Calculated properties

With r2SCAN, we obtain for D019 Ti3Ga a density of 5.48 g/cm³, an energy above competing phases of -1 meV/atom, a cohesive energy of 4.57 eV/atom and a states at Fermi level of 0.60 per eV per atom.
Calculations on CrTiTaO6 (P42nm) with r2SCAN+U yield a density of 6.48 g/cm³ and an energy above competing phases of -1 meV/atom.
With r2SCAN, we obtain for OsBe (P-6m2) a density of 14.33 g/cm³, an energy above competing phases of 296 meV/atom, a cohesive energy of 5.93 eV/atom and a states at Fermi level of 0.59 per eV per atom.
With r2SCAN+rVV10, we obtain for NaAgTiSe3 (P-31m) a density of 4.96 g/cm³, an energy above competing phases of 47 meV/atom and a cohesive energy of 3.87 eV/atom.
With r2SCAN+rVV10, we obtain for LiSi3As3 (C2/m) a density of 3.19 g/cm³, an energy above competing phases of 20 meV/atom and a cohesive energy of 3.84 eV/atom.
Calculations on PbGeO3 (Cmc21) with r2SCAN yield a density of 6.68 g/cm³, an energy above competing phases of 56 meV/atom and a cohesive energy of 4.64 eV/atom. Measurements on PbGeO3 (phase not stated) find a density of 6.54 g/cm³ (single crystal).
Calculations on MgAuGa (P4/nmm) with r2SCAN yield a density of 8.76 g/cm³, an energy above competing phases of 91 meV/atom, a cohesive energy of 3.00 eV/atom and a states at Fermi level of 0.40 per eV per atom.
Calculations on Nb9AuIn (I4mm) with r2SCAN yield a density of 9.48 g/cm³, an energy above competing phases of 48 meV/atom, a cohesive energy of 5.83 eV/atom and a states at Fermi level of 0.92 per eV per atom.
With r2SCAN, we obtain for Sc2TeO6 (P42/mnm) a density of 4.90 g/cm³, an energy above competing phases of 11 meV/atom and a cohesive energy of 5.73 eV/atom.
Calculations on Ca2YC6 (I4/mmm) with PBEsol yield a density of 3.08 g/cm³, an energy above competing phases of 178 meV/atom and a states at Fermi level of 0.14 per eV per atom.
Calculations on 2H-AlN with r2SCAN yield a density of 3.27 g/cm³, an energy above competing phases of -1623 meV/atom and a cohesive energy of 5.82 eV/atom. In the lab, it shows a density of 3.255 g/cm³ (hexagonal, 298 K) and a cohesive energy of 5.83 eV per atom (wurtzite).
With r2SCAN, we obtain for Hf5TaC6 (C2/m) a density of 12.98 g/cm³, an energy above competing phases of -6 meV/atom, a cohesive energy of 8.17 eV/atom and a states at Fermi level of 0.15 per eV per atom.
With r2SCAN, we obtain for Mg4B7F (P-3m1) a density of 2.69 g/cm³, an energy above competing phases of 41 meV/atom, a cohesive energy of 4.85 eV/atom and a states at Fermi level of 0.17 per eV per atom.
With r2SCAN+U, we obtain for AcVO4 (P21/c) a density of 6.34 g/cm³ and an energy above competing phases of -266 meV/atom.
Calculations on Co3TiO8 (P21/c) with r2SCAN yield a density of 5.43 g/cm³, an energy above competing phases of 55 meV/atom, a cohesive energy of 5.08 eV/atom and a states at Fermi level of 0.14 per eV per atom.
With r2SCAN+rVV10, we obtain for CaAg7Al5 (Imm2) a density of 6.83 g/cm³, an energy above competing phases of 2 meV/atom, a cohesive energy of 3.48 eV/atom and a states at Fermi level of 0.29 per eV per atom.
With r2SCAN, we obtain for ScMoC2 (R-3m) a density of 6.17 g/cm³, an energy above competing phases of 17 meV/atom, a cohesive energy of 6.67 eV/atom and a states at Fermi level of 0.43 per eV per atom.
With r2SCAN, we obtain for SrLaZnTl (P-1) a density of 6.48 g/cm³, an energy above competing phases of 37 meV/atom, a cohesive energy of 2.72 eV/atom and a states at Fermi level of 0.63 per eV per atom.
With r2SCAN, we obtain for Mn2Fe2AsSe2 (P4/nmm) a density of 6.15 g/cm³, an energy above competing phases of 62 meV/atom, a cohesive energy of 3.90 eV/atom and a states at Fermi level of 0.19 per eV per atom.
With r2SCAN+rVV10, we obtain for BaZrO(TeO3)2 (Ama2) a density of 5.84 g/cm³ and a cohesive energy of 5.30 eV/atom.
Calculations on CsBa2Pd2Si15 (I41md) (no spin) with r2SCAN yield a density of 4.03 g/cm³, a cohesive energy of 4.36 eV/atom and a states at Fermi level of 0.186 per eV per atom.
Calculations on Rb2KAg9Au6 (Pnma) with r2SCAN yield a density of 9.12 g/cm³, an energy above competing phases of 69 meV/atom, a cohesive energy of 2.80 eV/atom and a states at Fermi level of 0.25 per eV per atom.
Calculations on Sc12C5S7 (P2/m) with r2SCAN yield a density of 3.64 g/cm³, an energy above competing phases of -6 meV/atom, a cohesive energy of 6.13 eV/atom and a states at Fermi level of 0.18 per eV per atom.
With r2SCAN, we obtain for Hf3Ti2B8N (P-6m2) a density of 9.04 g/cm³, an energy above competing phases of 58 meV/atom, a cohesive energy of 7.06 eV/atom and a states at Fermi level of 0.11 per eV per atom.
With r2SCAN+rVV10, we obtain for Sr9HO8 (I4/mmm) a density of 4.97 g/cm³, an energy above competing phases of 70 meV/atom, a cohesive energy of 5.06 eV/atom and a states at Fermi level of 0.20 per eV per atom.
Calculations on wurtzite-derived CdGeN2 with r2SCAN yield a density of 6.74 g/cm³, an energy above competing phases of -7 meV/atom and a cohesive energy of 3.74 eV/atom.
With r2SCAN, we obtain for V2GaN (P63/mmc) a density of 6.53 g/cm³, an energy above competing phases of 107 meV/atom, a cohesive energy of 5.01 eV/atom and a states at Fermi level of 0.25 per eV per atom.
With r2SCAN+rVV10, we obtain for ZnSnSbP (Cc) a density of 5.31 g/cm³, an energy above competing phases of 24 meV/atom and a cohesive energy of 3.02 eV/atom.
With r2SCAN, we obtain for MnCoSi4 (C2/m) a density of 5.04 g/cm³, an energy above competing phases of 23 meV/atom and a cohesive energy of 4.73 eV/atom.
Calculations on Ag4HgP12 (P21/c) with r2SCAN yield a density of 4.88 g/cm³, an energy above competing phases of 33 meV/atom and a cohesive energy of 3.11 eV/atom.
With rev-vdW-DF2, we obtain for TiAs2Se2 (R-3m) a density of 5.36 g/cm³, an energy above competing phases of -5 meV/atom and a states at Fermi level of 0.31 per eV per atom.
Calculations on Na4Ag2O (I4/mmm) with r2SCAN yield a density of 4.28 g/cm³, an energy above competing phases of 134 meV/atom, a cohesive energy of 2.32 eV/atom and a states at Fermi level of 0.14 per eV per atom.